Simulation summary

HSEsol predicts that the (010) surface of PbHfO3 (P21/m) (10.3 Å film) has a valence band maximum below the vacuum level of 5.79 eV.

DFT-r2SCAN predicts that a Br_I center in a sheet of CdI2 (1 in every 24 substituted) has a valence band maximum below the vacuum level of 6.69 eV.

DFT (LDA) predicts that the (11-20) surface plane of InAl4As4Sb (R3m) (8.3 Å slab) has a valence band maximum below the vacuum level of 5.24 eV.

DFT (LDA) predicts that a Cd_Ga center (next to 1 In, 1 S and 2 Se) in a sheet of In3GaSe3S (1 in every 4 substituted) has a valence band maximum below the vacuum level of 5.67 eV.

DFT-PBEsol gives the (010) surface plane of ScVO4 (P2/c) (5.2 Å slab) a valence band maximum below the vacuum level of 7.76 eV.

r²SCAN+rVV10 predicts that the (100) surface of Zn5S2SeTe2 (I-4m2) (8.1 Å film) has a valence band maximum below the vacuum level of 5.38 eV.

PBEsol+D3 predicts that the (010) surface of LaBiO2Se (P21/m) (6.1 Å film) has a valence band maximum below the vacuum level of 4.19 eV.

DFT-r2SCAN predicts that the (11-20) surface plane of B2NP (R3m) (7.3 Å slab) has a valence band maximum below the vacuum level of 5.33 eV.

optB88-vdW gives a neutral Sn vacancy (next to 5 S and 1 Se) in a sheet of Sn2PtS5Se (27-atom cell) a valence band maximum below the vacuum level of 6.44 eV.

SCAN predicts that a sheet of Tl2ReBr6 (C2/m) (2 ML) (remark: not the ground state) has a valence band maximum below the vacuum level of 6.06 eV.

DFT-PBEsol predicts that the (110) surface of Mg2Sc2MnS6 (C2/m) (5.2 Å film) has a valence band maximum below the vacuum level of 4.64 eV.

DFT-PBEsol predicts that the (11-20) surface plane of In3GaAsSb3 (R3m) (4.5 Å slab) has a valence band maximum below the vacuum level of 4.90 eV.

HLE16 predicts that a sheet of SnTeS4 has a valence band maximum below the vacuum level of 7.69 eV.

SCAN+rVV10 gives a sheet of Ga6Te2Se3S (Cm) (2 ML) (remark: doubtful) a valence band maximum below the vacuum level of 5.72 eV.

DFT-PBEsol predicts that the (100) surface plane of BaCaZnBi2 (Cmc21) (4.8 Å slab) has a valence band maximum below the vacuum level of 3.46 eV.

DFT (LDA) gives the (11-20) surface plane of Ge3C (R-3m) (3.6 Å slab) a valence band maximum below the vacuum level of 4.37 eV.

HSE06@PBE predicts that the (0001) surface plane of corundum-type Ga2O3 (6.7 Å slab) has a valence band maximum below the vacuum level of 8.19 eV.

MS0 predicts that the (100) surface plane of K2LiScCl6 (I4/m) (13.8 Å slab) has a valence band maximum below the vacuum level of 7.23 eV.

DFT-HSE06 predicts that a sheet of ZrBrCl has a valence band maximum below the vacuum level of 4.77 eV.

HSE03 predicts that the (010) surface of B4P2AsSb (Cm) (8.4 Å film) has a valence band maximum below the vacuum level of 5.63 eV.

DFT-HSE06 predicts that the (010) surface plane of Cs2Pb2STe2 (C2/m) (10.5 Å slab) has a valence band maximum below the vacuum level of 3.90 eV.

DFT-PBEsol predicts that the (010) surface plane of La4Br5Cl (C2/m) (4.0 Å slab) has a valence band maximum below the vacuum level of 2.54 eV.

r²SCAN+rVV10 gives the (001) surface plane of Bi2SSe2 (Pnma) (17.3 Å slab) a valence band maximum below the vacuum level of 5.51 eV.

r²SCAN+rVV10 gives the (100) surface plane of Sr3SiO (Pnma) (14.1 Å slab) a valence band maximum below the vacuum level of 1.91 eV.